First-principles data

cation-deficient wurtzite ZnO with 6.25% of cation sites vacant to compensate Sc on 12.5% of cation sites, fully relaxed Zn39Sc6O48 supercell, one special quasi-random structure by PBEsol (remark: not checked against measurements) => longitudinal acoustic velocity along c (open circuit) 5.67 km/s
cation-deficient wurtzite ZnO with 2.08% of cation sites vacant to compensate Ce on 2.08% of cation sites, fully relaxed Zn46CeO48 supercell, one special quasi-random structure by LDA (remark: not checked against measurements) => longitudinal acoustic velocity along c (open circuit) 6.41 km/s
GaN (wurtzite), Ca content 16.7% and Zr content 16.7% of cation sites, (0001)-oriented film at 0% biaxial strain, single Ga32Ca8Zr8N48 special quasirandom structure by r2SCAN (remark: not checked against measurements) => longitudinal acoustic velocity along c (open circuit) 6.61 km/s
AlN (wurtzite), In content 16.7% and La content 16.7% of cation sites, fully relaxed Al32In8La8N48 supercell, one special quasi-random structure by r2SCAN+rVV10 => longitudinal acoustic velocity along c (open circuit) 7.77 km/s